a 2-atom Mo cluster on bare monoclinic WO3(001), lowest form found, unreacted with the surface; r2SCAN+rVV10 (remark: this method missed its lab check; may include a change of the surface itself); ΔE per atom relative to bulk metal: 1.83 eV; cluster binding energy per atom with respect to atoms in vacuum (> 0 if bound): 4.16 eV